{"compound": "Er4Y3Ir2Po2", "space_group": "Imm2", "system": "element: F", "method": "r2SCAN", "remark": "4f levels left out", "average binding energy per F atom in the voids [eV]": 5.73, "volume increase of the F-filled structure relative to the unfilled host [%]": 1.7, "fluorine atoms accommodated per host formula unit": 1, "energy above competing phases after full F insertion [meV/atom]": 18, "mean fluorine binding energy in the F-filled host [eV]": 5.73}